DFT results

Task: estimate the DFT-HSE06 result for Zr_Al near the a-ZrO2/a-Al2O3 interface (a-Al2O3 side, 1.0 Å from interface 1, site with 5 O nearest neighbors) (remark: one site in one model; shallow levels aren't counted).
Answer: stable charge state at the a-ZrO2 VBM 1 e and stable charge state at the CBM of amorphous ZrO2 -1 e